{"formula": "junction between InSb0.3125P0.6875 and AlSb on GaSb(001)", "xc": "HSE06 with spin–orbit coupling", "calculated second layer's gap [eV]": 1.456}
{"formula": "junction between In0.125Al0.6875Ga0.1875N and AlN on AlN(0001)", "xc": "HSE06 with spin–orbit coupling", "calculated second layer's gap [eV]": 5.636}
{"formula": "In0.25Al0.75N/GaN on GaN(10−10)", "xc": "HSE06 with spin–orbit coupling", "calculated second layer's gap [eV]": 3.222}